Computed values

Crystal & Space group & Method & Band gap calculated with the GLLB-SC functional [eV] \\
\hline
orthorhombic AlScTe$_3$ & Cmc2$_1$, No. 36 & GLLB-SC & 1.52 \\